Calculated properties

Ga4Al2P3Sb3 (P3m1), In substituting for Ga (site 4 of 4), 1 in 12 by r2SCAN -> substitution energy -0.12 eV
(11-20)-oriented Zn7AuPt2 surface (P3m1), 8.5 Å thick by SevenNet-0 (machine-learned potential) -> surface energy per unit area 0.72 J/m²
(0 1 0)-oriented K2Se5 surface (C2/m), 12.4 Å thick by LDA -> ionization potential 4.59 eV
(0 1 0)-oriented ZnCu2SiS3Te surface (Cm), 7.5 Å thick by LDA -> ionization potential 5.55 eV
MgSnGe2O6 (R3), sheet, 1 layer by HISS (remark: doubtful) -> electron affinity (EA) 1.79 eV
(0 1 0)-oriented Zn3CdSe2Te2 surface (Cm), 6.3 Å thick by r2SCAN -> theoretical electronic band gap 2.39 eV
(10-10)-oriented Cu2CaSi surface (P6_3/mmc), 3.5 Å thick by PET-OMAD-S (machine-learned potential) -> surface energy per unit area 1.45 J/m²
MnSi2 (I4/mmm), (001) surface, 14.6 Å film by SevenNet-0 (machine-learned potential) -> surface energy per unit area 1.34 J/m²